According to r2SCAN molecular dynamics, one impact of a neutral 50 eV Ar atom on clean Si(100)-p(2×2) with buckled dimers (incidence angle 30° to the normal, impact parameters 0.69 Å (Si, at the top) and 1.27 Å (Si, 1.4 Å below the top), 0 K, depth zero at the highest host atom, positive inward, negative outward) (remark: one trajectory, not a mean) has a distance from the projectile to the nearest atom at 24.8 fs of 1.83 Å, a distance from the projectile to the nearest atom at 32.3 fs of 2.31 Å, a distance from the projectile to the nearest atom at 94.3 fs of 2.32 Å, a distance from the projectile to the nearest atom at 229.3 fs of 2.86 Å, a distance from the projectile to the nearest atom at 376.3 fs of 2.79 Å and a distance from the projectile to the nearest atom at 520.3 fs of 3.93 Å.